Simulation summary

formula & space group & case & theory & specific surface energy [J/m2] \\
\hline
CaSc17B36 & R-3m & (01-12) surface & DFT (r2SCAN) & 2.3 \\
Mg16Sn8Ge8AsP31 & P1 & (11-1) surface & DFT (r2SCAN) & 0.8 \\
CaPtCu & Pnma & (101) surface & r²SCAN+rVV10 & 1.1 \\
Pd3Bi2S2 & I213 & (211) surface & r²SCAN+rVV10 & 0.9 \\
Co$_{3}$Pb$_{5}$Si & C2/m & (10$\bar{1}$) face & DFT (r2SCAN) & 0.6 \\
V$_{6}$IrSi & Pm$\bar{3}$ & (211) face & DFT (r2SCAN) & 3.0 \\
In$_{3}$AsS$_{2}$ & Immm & (011) face & DFT (r2SCAN) & 0.3 \\
CaY$_{2}$Te$_{4}$ & P2/m & (001) face & r²SCAN+rVV10 & 0.5 \\
Ra$_{3}$GeO$_{5}$ & I4/mcm & (112) face & DFT (r2SCAN) & 0.7 \\
LaAl$_{11}$ & I4$_{1}$/amd & (211) face & DFT (r2SCAN) & 0.9 \\
ZnZr$_{8}$N$_{4}$ & I4/m & (210) face & DFT (PBEsol) & 1.9 \\
Sc2TeS2 & Immm & (103) surface & r²SCAN+rVV10 & 0.6 \\